Simulation summary

[DFT-PBE] RuNbMo2O10 (P4mm): enthalpy of formation = -1.9 eV atom⁻¹
[DFT (LDA)] corundum-type Mg₄Ta₂O₉ (P3̄c1, no. 165) (remark: doubtful: it includes the strain energy of another functional's geometry): enthalpy of formation = -3.2 eV atom⁻¹
[DFT-r2SCAN] tetragonal Sr₂ZrHfO₆ (I4/m, no. 87) (remark: doubtful: it includes the strain energy of another functional's geometry): enthalpy of formation = -3.7 eV atom⁻¹
[DFT-r2SCAN] orthorhombic ordered AlP₀.₂₅As₀.₇₅ (Pmm2, no. 25) (remark: doubtful: it includes the strain energy of another functional's geometry): enthalpy of formation = -0.7 eV atom⁻¹
[DFT-PBE] Ta7CrN8 (P-3m1) (remark: doubtful: it includes the strain energy of another functional's geometry): enthalpy of formation = -0.8 eV atom⁻¹
[DFT-PBEsol] hexagonal niobium phosphide (P6₃/mmc, no. 194): enthalpy of formation = -0.9 eV atom⁻¹
[MACE-MPA-0 (machine-learned potential)] monoclinic PbSi₂N₄ (Pm, no. 6): enthalpy of formation = -0.3 eV atom⁻¹
[optB88-vdW] trigonal ordered ZrS₁.₅Se₀.₅ (P3m1, no. 156) (remark: doubtful: it includes the strain energy of another functional's geometry): enthalpy of formation = -1.7 eV atom⁻¹